First-principles data

When a hydrogen interstitial defect in Hf$_{2}$BBi (P6$_{3}$/mmc, hexagonal) is calculated with r2SCAN meta-GGA, the H–host binding energy for a single guest atom is 0.01 eV, the lattice volume expansion due to a single hydrogen interstitial is 2.0 Å3 and the change in total cell magnetisation on addition of one hydrogen atom is 0.00 μ_B.
When Cd$_{4}$SeS$_{3}$ (Pmn2$_{1}$, orthorhombic) is calculated with HSE06 hybrid DFT, the calculated smallest direct band-gap energy E$_{g}$,dir is 2.04 eV.
We ran r2SCAN meta-GGA on the (103) surface of Rb$_{2}$AgIn$_{7}$ (P4mm, tetragonal) and found that its specific surface energy is 0.46 J m-2.
When the (311) surface of C15b ZrNi$_{5}$ is calculated with r2SCAN meta-GGA, the specific surface energy is 2.39 J m-2.
We ran r2SCAN meta-GGA on Zr$_{6}$ZnN (R$\bar{3}$, rhombohedral) (remark: the magnetic order is undecided) and found that its magnetic moment per atom is 0.15 Bohr magnetons per atom.
When the (0001) surface of Zn15SnGe16O48 (R3) is calculated with r2SCAN meta-GGA, the specific surface energy is 0.28 J m-2.
We ran r2SCAN meta-GGA on Fe$_{5}$IrSi$_{2}$ (P$\bar{4}$m2, tetragonal) and found that its formation enthalpy is -0.30 eV/atom.
When the (001) surface of Rb2AgNbSe4 (Fddd) is calculated with r2SCAN+rVV10, the specific surface energy is 0.19 J m-2.
When Li$_{8}$CuTa$_{7}$O$_{24}$ (P1, triclinic) is calculated with HSE06 hybrid DFT, the calculated E$_{g}$ is 1.59 eV.
We ran r2SCAN (on a learned potential's structures, which DFT didn't relax again where its forces were small, with any size correction from that potential's own relaxations) on tetragonal bismuth(III) oxychloride (P4/nmm, tetragonal) (ion: Cl, by: vacancy, directions: 1) and found that its V_Cl hopping barrier E$_{mig}$ for the easiest percolating pathway is 0.74 eV.
When ThAs (Fm-3m) is calculated with r2SCAN meta-GGA, the G is 51 GPa and the Young's modulus is 131 GPa.
When Ac$_{2}$InTe (R$\bar{3}$m, rhombohedral) is calculated with r2SCAN+rVV10, the ρ$_{calc}$ is 7.48 g/cm^3, the crystal binding energy relative to isolated atoms is 4.32 eV/atom and the Fermi-level density of states is 0.486 per eV per atom.
We ran r2SCAN+rVV10 on the (010) surface of Sr2BeO3 (Cmce) and found that its ionization energy is 3.17 eV.
We ran r2SCAN meta-GGA on Rb$_{2}$Pd$_{3}$S$_{4}$ (Fddd, orthorhombic) and found that its magnetic moment per atom is 0.00 Bohr magnetons per atom.
We ran rev-vdW-DF2 on KAg (R$\bar{3}$m, rhombohedral) and found that its average volume per atom is 40.1 Å³ per atom.
We ran RPBE on the (0001) surface of ilmenite-type NiMnO$_{3}$ (R$\bar{3}$, rhombohedral) and found that its E$_{ad}$ of Cl using RPBE is 0.17 eV.